{"formula": "diamond (Fd-3m) with Al on 1.56% of the C sites (2.8×10²¹ cm⁻³)", "case": "periodic array of neutral dopants, at the undoped r2SCAN lattice, site symmetry -43m", "xc": "r2SCAN meta-GGA", "remark": "not checked against measurements", "mean nearest-neighbour distance of aluminum [Å]": 1.772, "magnitude of the Al off-centring from the lattice site [Å]": 0.00, "total spin moment per impurity [Bohr magnetons]": 0.13, "average nearest-neighbor distance of the replaced atom in the undoped crystal [Å]": 1.541}